{"formula": "Cs4Al4AsTe7", "sg": "P1", "case": "dopants on nearby sites", "xc": "r²SCAN", "pair association energy (negative favors association) [eV]": -0.619}
{"formula": "Cu2TaNb3Sb6", "sg": "Fmm2", "xc": "mBEEF", "formation energy per atom [eV atom⁻¹]": -0.22}
{"formula": "stannite-type silver zinc tin sulfide", "case": "Nb(Sn), 1/4 substitution", "xc": "PBEsol", "remark": "doubtful: the moment doesn't fit the electron count, so bands are partly filled on this k-mesh", "total spin magnetic moment of the cell [μ_B]": 0.556, "highest spin moment of any atom [μ_B]": 0.313}
{"formula": "WAl(001)", "sg": "P4/nmm", "case": "film 11.6 angstroms in thickness", "xc": "SOGGA", "surface energy σ [J/m^2]": 1.55}
{"formula": "magnesium oxide", "sg": "P3m1", "case": "N(O) (site 4 of 6), 1/24 substitution", "xc": "PBEsol", "total spin magnetic moment of the cell [μ_B]": 1, "highest spin moment of any atom [μ_B]": 0.650}
{"formula": "RbEuO2", "sg": "R-3m", "case": "neutral Rb vacancy, 28-atom cell, from the pure elements", "xc": "HSE06", "remark": "doubtful: it includes the strain energy of another functional's geometry", "energy of formation [eV]": 3.13}
{"formula": "ZrAuZn4", "sg": "P6/mmm", "xc": "r²SCAN", "length of lattice vector a [Å]": 4.293, "c [Å]": 6.003}
{"formula": "Hf5TiSn2Ge", "sg": "Amm2", "xc": "vdW-DF2", "theoretical Eg [eV]": 0.00}